Simulation summary

[DFT-r2SCAN] hexagonal GaN (space group P63mc), iron on the gallium site at the undissociated basal-plane screw dislocation, Burgers vector 1/3⟨11-20⟩, line along ⟨11-20⟩, core structure: shuffle set, in the middle of a six-membered ring, one defect per 12.7 Å of line: distance from Fe to its nearest atom (in the bulk, charge 0) = 1.97 Å, Löwdin charge of Fe (in the bulk, charge 0) = 1.57 e, Hirshfeld moment of Fe (in the bulk, charge 0) = 3.91 μB, relaxation volume (in the bulk, charge 0) = 0.9 Å³
[DFT-r2SCAN] extra iron atom in organosilicate glass (SiCOH) in which every Si bears one methyl group, for q = +1, averaged over cells with only the lowest-energy site of each counted (remark: this method missed its lab check; the glass is a bond-switching model): distance from Fe to its nearest atom = 1.99 Å